Task: estimate the GFN1-xTB (tight binding) result for As2Ga3P (Imm2) (remark: without LO-TO splitting).
Answer: maximum zone-center phonon frequency (no LO-TO splitting) 308 1/cm

Task: estimate the MACE-MPA-0 (machine-learned potential) result for As3BiGaIn3 (Amm2) (remark: without LO-TO splitting).
Answer: maximum zone-center phonon frequency (no LO-TO splitting) 200 1/cm

Q: What does SevenNet-l3i5+D3(BJ) (machine-learned potential) give for Ag7LiO4 (C2/m) (remark: doubtful: it relaxed to a cell whose proportions differ from the given one's by over 8%; without LO-TO splitting)?
A: The maximum zone-center phonon frequency (no LO-TO splitting) is 887 1/cm.

Task: estimate the GFN1-xTB (tight binding) result for As2In6P3Sb (P31m) ((0001) plane strained biaxially by +2%) (remark: without LO-TO splitting).
Answer: maximum zone-center phonon frequency (no LO-TO splitting) 319 1/cm

Task: estimate the PBE result for IrRu (P-6m2) ((0001) plane strained biaxially by -3.6%) (remark: without LO-TO splitting).
Answer: maximum zone-center phonon frequency (no LO-TO splitting) 211 1/cm

Task: estimate the PET-OMat-S (machine-learned potential) result for As2In3P (Imm2) (remark: without LO-TO splitting).
Answer: maximum zone-center phonon frequency (no LO-TO splitting) 292 1/cm

Task: estimate the PBEsol result for ordered Ta0.5Nb0.5C (P-6) (remark: without LO-TO splitting).
Answer: maximum zone-center phonon frequency (no LO-TO splitting) 785 1/cm

Q: What does PBE give for HgMg5 (P2/m) (remark: without LO-TO splitting)?
A: The maximum zone-center phonon frequency (no LO-TO splitting) is 283 1/cm.